Calculated properties

formula, space group, case, method, heat of solution of Yb [eV], heat of solution of Yb at saturation [eV], change of volume by one atom of Yb [Å³]
Nb5Si3, I4/mcm, dilute Yb solute, DFT-r2SCAN, -0.04, 0.84, 7.0
tetragonal ordered Hf0.8Zr0.2C, "I4/m, #87", dilute Yb impurity, DFT-r2SCAN, 0.22, 0.80, 2.3
rhombohedral MgZr2N, "R-3m, #166", dilute Yb impurity, DFT-r2SCAN, 0.07, 0.45, 3.2
TaNbC2, R-3m, dilute Yb solute, DFT-r2SCAN, -1.24, 0.14, 4.0
orthorhombic Ti5Si4, "Pnma, #62", dilute Yb impurity, DFT-r2SCAN, -0.23, 0.56, 10.3
monoclinic HfTa5C5, "C2/m, #12", dilute Yb impurity, DFT-r2SCAN, -0.13, 0.14, 2.3